Simulation summary

PET-OMat-S (machine-learned potential) gives a Ga_Sn center in Pb8Sn2S5Se5 (P-1) (1 in 4) a ΔE_sub of 0.42 eV. DFT (LDA) predicts that a Ge_B center (site 4 of 4) in B3Si (Imma) (1 in 24) (remark: doubtful: it includes the strain energy of another functional's geometry) has a ΔE_sub of 3.07 eV. SevenNet-l3i5 (machine-learned potential) predicts that a Pb_Zn center in kesterite Cu2ZnGeS4 (I-4) (1 in 5) has a ΔE_sub of 1.45 eV. optPBE-vdW predicts that In substituting for Cd in Cd2HgZnSe4 (Amm2) (1 in 8) (remark: doubtful: it includes the strain energy of another functional's geometry) has a ΔE_sub of 0.49 eV. hybrid DFT (HSE06) gives a W_Si center in Ta2Si (I4/mcm) (1 in 8) a ΔE_sub of 3.45 eV. r2SCAN+SOC gives Ga substituting for Si (4-fold site) in Sr2Cu4ZnSi3 (C222) (1 in 9) (remark: doubtful: it includes the strain energy of another functional's geometry) a ΔE_sub of -0.04 eV. MS1 predicts that an Ir_Ag center in φ-AgIn2 (1 in 8) (remark: doubtful: it includes the strain energy of another functional's geometry) has a ΔE_sub of -0.25 eV. DFT (PBEsol) predicts that Co substituting for Cu in La2Cu2O5 (Pbam) (1 in 8) (remark: doubtful: the cells may be in different spin or electronic states, so their differences needn't come from the stated change) has a ΔE_sub of -0.37 eV. r2SCAN+rVV10 predicts that a Li_Ni center in CuAl2-type Ta2Ni (1 in 8) has a ΔE_sub of 2.69 eV. vdW-DF3-opt2 predicts that an In_Ge center in GeSi11 (R3) (1 in 4) (remark: doubtful) has a ΔE_sub of 1.22 eV. DFT (PBEsol) predicts that a Fe_Si center in Cu2HgSiSe4 (Pmn21) (1 in 4) has a ΔE_sub of 1.09 eV. N12 gives a Zn_Ga center in Ta5GaSi2 (Fmmm) (1 in 4) (remark: doubtful: it includes the strain energy of another functional's geometry) a ΔE_sub of 1.11 eV. PET-MAD-S 1.6 (machine-learned potential) predicts that a Sn_P center in HfP2S6 (Fdd2) (1 in 8) has a ΔE_sub of 1.10 eV. DFT (r2SCAN) gives a P_Ge center in SiGe (Pnnm) (1 in 16) a ΔE_sub of 0.57 eV. DFT (r2SCAN) gives Ag substituting for Rh in YRuRh2C (Cmmm) (1 in 12) a ΔE_sub of 1.62 eV. DFT (r2SCAN) gives a Pt_Au center in AuCu2In (I-4m2) (1 in 9) a ΔE_sub of -0.72 eV. MACE-MPA-0 (machine-learned potential) predicts that a Pt_Ni center in HfNi2As2 (P-3m1) (1 in 12) has a ΔE_sub of 0.22 eV. DFT (LDA) predicts that Ca substituting for Sn in Ti3Sn (Pm-3m) (1 in 8) has a ΔE_sub of 3.39 eV. DFT (r2SCAN) gives a Te_S center (site 2 of 2) in Ag2B2S3Se (C2) (1 in 12) a ΔE_sub of 1.35 eV. DFT (PBEsol) gives Cd substituting for Pd (next to 7 Ge and 1 Pd) in Pd3Ge4 (R-3m) (1 in 12) a ΔE_sub of 1.71 eV. DFT (LDA) gives Ba substituting for Sr in SrTiO3 (R-3c) (1 in 8) (remark: doubtful: it includes the strain energy of another functional's geometry) a ΔE_sub of 0.39 eV. hybrid DFT (HSE06) gives a Ni_Zn center (14-fold site) in LaPd4Zn8 (C2/m) (1 in 16) a ΔE_sub of 0.39 eV. PET-OMat-S (machine-learned potential) predicts that a Zr_Hf center in HfTiAl2 (P4/mmm) (1 in 8) has a ΔE_sub of -0.17 eV. MS2 predicts that Ta substituting for V in ScVO4 (Cmcm) (1 in 6) (remark: doubtful: it includes the strain energy of another functional's geometry) has a ΔE_sub of -1.02 eV. DFT (r2SCAN) gives a Mo_Bi center in La2BiO2 (I4/mmm) (1 in 5) a ΔE_sub of 4.38 eV. SevenNet-l3i5 (machine-learned potential) gives a S_F center in BaRhF6 (R-3m) (1 in 18) a ΔE_sub of 3.10 eV. hybrid DFT (HSE06) gives a S_N center (next to 2 Hf and 4 Zr) in Hf2Zr2N3 (P-1) (1 in 12) (remark: doubtful: it includes the strain energy of another functional's geometry) a ΔE_sub of 2.03 eV. PET-OMat-S (machine-learned potential) predicts that a Cl_Te center in 1T-TiTe2 (P-3m1) (1 in 18) (remark: doubtful: it includes the strain energy of another functional's geometry) has a ΔE_sub of -1.30 eV. HSE06+D3(BJ) gives an O_S center (next to 2 Mo and 1 W) in W2TiMoS8 (Pmm2) (1 in 32) (remark: doubtful: it includes the strain energy of another functional's geometry) a ΔE_sub of -0.56 eV. DFT (r2SCAN) gives an I_Se center in AgCu8Se6 (R-3) (1 in 12) (remark: doubtful: the cells may differ in a second way, such as a distortion that only some of them made, so their differences needn't come from the stated change) a ΔE_sub of -0.23 eV. hybrid DFT (HSE06) predicts that a Sb_Se center (site 4 of 6) in CaAsSe3 (P1) (1 in 18) has a ΔE_sub of 1.50 eV. r2SCAN+rVV10 gives Sn substituting for Mg (13-fold site) in Mg2Ga (P-62m) (1 in 18) a ΔE_sub of 0.57 eV.